Simulation summary

Calculations on orthorhombic Ba3Ag2Zn9 [Immm, #71] with r2SCAN meta-GGA yield a 5p-projected electron count per Ba site in the occupied bands of 6.0, a Ba 5p-band center vs. EF (occupied states) of -14.07 eV, a 4d-projected electron count per Ag site in the occupied bands of 9.9, an Ag 4d-band center vs. EF (occupied states) of -5.12 eV, a 3d-projected electron count per Zn site in the occupied bands of 10 and a Zn 3d-band center vs. EF (occupied states) of -7.42 eV.
Calculations on RhPt3Si4 [Pm] with r2SCAN meta-GGA yield a 4d-projected electron count per Rh site in the occupied bands of 8.4, a Rh 4d-band center vs. EF (occupied states) of -3.72 eV, a 5d-projected electron count per Pt site in the occupied bands of 8.9, a Pt 5d-band center vs. EF (occupied states) of -5.00 eV, a 3p-projected electron count per Si site in the occupied bands of 2.7 and a Si 3p-band center vs. EF (occupied states) of -5.01 eV.